DFT results

| formula | system | functional | remark | result |
|---|---|---|---|---|
| amorphous Ta2O5 with 4.7 OH per nm² | reaction Hacac → acac* + H* (by O-H scission; Hacac = acetylacetone (enol)), 1.27 nm² cell, gas at 10 Pa | transition-state theory on optB88-vdW//r²SCAN+rVV10 | r2SCAN+rVV10 missed its lab check on sticking probabilities; one patch of a glass that a learned potential made; the product can fall back, so it assumes a further step that takes 1 s; the product is barely a minimum; the slab has a lower form; with estimated vibrations | log10(net TOF / s⁻¹) at 150 °C, without competing reactions -2.2; log10(net TOF / s⁻¹) at 250 °C, without competing reactions -3.5; log10(net TOF / s⁻¹) at 350 °C, without competing reactions -5.3; log10(net TOF / s⁻¹) at 450 °C, without competing reactions -6.7 |
| bare Mo(110) surface | reaction MoO2Cl2 → MoO2Cl* + Cl* at a full inhibitor layer of (diethylamino)trimethylsilane (bound by SiMe3(NEt2) → C4H10N* + SiC3H9*; 1.3 per nm²), 1.54 nm² cell, gas at 10 Pa | transition-state theory on r²SCAN+rVV10 | not checked against measurements; a lower path may exist; from a constrained structure, not a true saddle; the inhibitors move aside, over an unknown barrier; the top may be a constrained point on the way into the layer; with estimated vibrations | log10(net TOF / s⁻¹) at 250 °C, without competing reactions 3.9; log10(net TOF / s⁻¹) at 400 °C, without competing reactions 3.1; log10(net TOF / s⁻¹) at 550 °C, without competing reactions 2.5 |
| bare Ru(0001) | reaction HfCp(NMe2)3 → Hf(C5H5)(NMe2)2* + NMe2* (HfCp(NMe2)3 = (cyclopentadienyl)tris(dimethylamido)hafnium) at a full inhibitor layer of 3-hexyne (bound by hexyne → C6H9* + ½ H2; 3.2 per nm²), 1.57 nm² cell, gas at 10 Pa | transition-state theory on optB88-vdW//r²SCAN+rVV10 | not checked against measurements; from a constrained structure, not a true saddle; the final products' energy is unknown; the inhibitors move aside, over an unknown barrier; with estimated vibrations | log10(net TOF / s⁻¹) at 150 °C, without competing reactions -39.0; log10(net TOF / s⁻¹) at 250 °C, without competing reactions -32.9; log10(net TOF / s⁻¹) at 350 °C, without competing reactions -28.7 |
| amorphous Al2O3 with 7.2 OH per 100 Å² of surface | reaction MoCl5 → MoCl4* + Cl* at a full inhibitor layer of hexafluoroacetylacetone (enol) (bound by Hhfac + OH* → C5HO2F6* + H2O; 2.7 per nm²), 1.11 nm² cell, gas at 10 Pa | transition-state theory on HSE06-D3(BJ)//r²SCAN+rVV10 | not checked against measurements; a product has no bond to the surface, and might desorb; a surface atom is drawn up, over an unknown barrier; an unconfirmed saddle; one patch of a glass that a learned potential made; other bonds change too; the product can fall back, so it assumes a further step that takes 1 s; the slab has a lower form; with estimated vibrations | log10(net TOF / s⁻¹) at 250 °C, without competing reactions -19.1; log10(net TOF / s⁻¹) at 400 °C, without competing reactions -15.4; log10(net TOF / s⁻¹) at 550 °C, without competing reactions -13.5 |
| bare Cu(111) surface | reaction HfCpCl3 → HfCl3* + C5H5* (HfCpCl3 = trichloro(cyclopentadienyl)hafnium) at a full inhibitor layer of acetylacetone (enol) (bound by Hacac → C5H7O2* + ½ H2; 2.7 per nm²), 1.48 nm² cell, gas at 10 Pa | transition-state theory on optB88-vdW//r²SCAN+rVV10 | not checked against measurements; from a constrained structure, not a true saddle; includes a rearrangement of the surface; the inhibitors move aside, over an unknown barrier; the product can fall back, so it assumes a further step that takes 1 s; with estimated vibrations | log10(net TOF / s⁻¹) at 150 °C, without competing reactions -4.1; log10(net TOF / s⁻¹) at 250 °C, without competing reactions -3.6; log10(net TOF / s⁻¹) at 350 °C, without competing reactions -4.2 |
| methylated amorphous SiO2 (a model of SiOCH), with 2.8 Si-CH3 and 1.4 OH per nm² | reaction C2F3O2* + H2 → CF3COOH + H* at a full inhibitor layer of CF3COOH (bound by CF3COOH + OH* → C2O2F3* + H2O; 0.7 per nm²), 1.45 nm² cell, gas at 10 Pa | transition-state theory on rev-vdW-DF2//r²SCAN+rVV10 | r2SCAN+rVV10 missed its lab check on layers' densities and losses; one patch of a glass that a learned potential made; the slab may have a lower form | log10(net TOF / s⁻¹) at 150 °C, without competing reactions -18.7; log10(net TOF / s⁻¹) at 250 °C, without competing reactions -14.7; log10(net TOF / s⁻¹) at 350 °C, without competing reactions -12.0; log10(net TOF / s⁻¹) at 450 °C, without competing reactions -10.1 |
| a-Si3N4 surface bearing 4.3 NH2 groups and 4.3 NH groups per nm² | reaction [CH3O3S]* + Mo(CO)6 → [CH3O3S]Mo(CO)5* + CO at a full inhibitor layer of methanesulfonic acid (bound by MeSO3H + NH2* → CH3SO3* + NH3; 3.4 per nm²), less one molecule per cell,, 1.16 nm² cell, gas at 10 Pa | transition-state theory on HSE06-D3(BJ)//r²SCAN+rVV10 | not checked against measurements; its edge-sharing tetrahedra may be unusually reactive; one patch of a glass that a learned potential made; the slab has a lower form; with estimated vibrations | log10(net TOF / s⁻¹) at 150 °C, without competing reactions -11.1; log10(net TOF / s⁻¹) at 250 °C, without competing reactions -9.0; log10(net TOF / s⁻¹) at 350 °C, without competing reactions -7.5 |
| bare W(110) surface | reaction [C5H7N2]* + Mo(CO)6 → [C5H7N2]Mo(CO)5* + CO at a full inhibitor layer of 1,3-dimethylimidazol-2-ylidene (bound by IMe → C5H7N2* + ½ H2; 3.4 per nm²), 1.48 nm² cell, gas at 10 Pa | transition-state theory on optB88-vdW//r²SCAN+rVV10 | not checked against measurements; from a constrained structure, not a true saddle; the final products' energy is unknown; with estimated vibrations | log10(net TOF / s⁻¹) at 150 °C, without competing reactions -38.3; log10(net TOF / s⁻¹) at 250 °C, without competing reactions -31.5; log10(net TOF / s⁻¹) at 350 °C, without competing reactions -26.8 |